First-principles data

V15Pt in Pm-3m, neutral H_i center, supercell size: 32 atoms; PBEsol; density of electronic states g(E) within roughly 0.4 eV on either side of the Fermi level 1.234 states/eV per atom
ScSnGe2 in Cmcm; MVS; computed bandgap 0.00 eV
Zn3CuO4 in Pm-3m; SevenNet-l3i5 (machine-learned potential); GH 54.47 GPa; aggregate Young's modulus Y (VRH) 147.6 GPa; maximum phonon frequency at Γ (simulation cell) 425.6 cm⁻¹; Poisson's ratio (Voigt–Reuss–Hill average) 0.355; aggregate compressional wave velocity VP 6.006 km s⁻¹; polycrystalline transverse sound velocity 2.849 km s⁻¹
Ba2OHI, (100)-oriented slab, film thickness ~12 Å, plane indexed on the ordered lattice, Sr replacing the outermost Ba atoms; r2SCAN; conduction band minimum below the vacuum level 1.35 eV
GdCuO2, (11-20) film, about 7 Å thick (on the ordered crystal's own axes); r2SCAN; IP 3.90 eV
Zn3SiGe2P6 in C2; HSE06; direction-averaged hole mass mh (harmonic mean) 0.252 mₑ; GH 54.85 GPa; aggregate Young's modulus Y (VRH) 135.9 GPa; ΔH_mix relative to ZnGeP2 (P-4m2) and ZnSiP2 (P-4m2) -0.553 meV per atom; Poisson's ratio (Voigt–Reuss–Hill average) 0.238; aggregate compressional wave velocity VP 6.402 km s⁻¹
RuOs2Pd4 in C2/m; HSE06; computed bandgap 0.00 eV
Sr3Au4Cu2 in C2/m, Zn_Cu center, substitution level 1/6; r2SCAN; density of electronic states g(E) within roughly 0.4 eV on either side of the Fermi level 0.392 states/eV per atom
Ba2GaSnAs in P21/m, (1 0 0) face, 15.0-Å-thick slab; HSE12s+SOC; computed bandgap 0.18 eV
TiTaMnIr, (110)-oriented slab, ~9 Å thick, outermost Ir replaced by Pt; r2SCAN; density of electronic states g(E) within roughly 0.2 eV on either side of the Fermi level 0.532 states/eV per atom
Cd2OS in Cmc21, (1 1 0) face, 10.5-Å-thick slab; r²SCAN+SOC (remark: doubtful: the cells may differ in a second way, such as a distortion that only some of them made, so their differences needn't come from the stated change); IP 5.79 eV
NaAuPbTe2 in P-1, Ag_Pb center, substitution level 1/6; r2SCAN; unit-cell parameter a 4.975 Å; lattice parameter b 7.882 Å; c-axis length 8.215 Å; average distance from the dopant site to its 6 nearest neighbors 3.248 Å; relative change in volume per atom -2.092 %
Ga5Al3As6Sb2 in Pm, neutral Va_As center (site 6 of 6), supercell size: 32 atoms; sX-LDA (remark: doubtful: a missing or small moment may come from starting with too little spin, or none); computed ε(lowest unoccupied) − ε(highest occupied) 0.000 eV; total magnetic moment per cell 0.000 μB; largest single-site spin moment (m_max) 0.000 μB
Hf3Ni2Si4 in C2/m, As_Si center (3-fold site), substitution level 1/12; vdW-DF3-opt2 (remark: doubtful: it includes the strain energy of another functional's geometry); substitution energy 0.85 eV
TiMnAl2 in P4/mmm, neutral C_i center, supercell size: 32 atoms; PBEsol+DMFT; largest long-lived d-shell local moment in the paramagnetic state 2.624 μB; maximum equal-time d-shell moment 3.006 μB
Fe4CoGa in P4/mmm, (110) surface, 8.1 Å film; HSE12s (remark: doubtful: the cells may be in different spin or electronic states, so their differences needn't come from the stated change); net magnetization 2.36 Bohr magnetons per atom